Computed values

We ran PBE0-D3(BJ)/SMD//B3LYP-D4 on the Si–O bond-breaking reaction of the SiO2 model cluster Si(OSiH3)3-OH with HO2⁻ (O–O bond retained) in water (3 additional explicit waters, etchant concentration 1 mol/L, associative mechanism, alternative to the lowest-energy path located) (remark: this method missed its lab check) and found that its overall free-energy barrier ΔG‡ (25 °C, largest climb from the reactants or any earlier minimum) is 79.4 kJ mol⁻¹.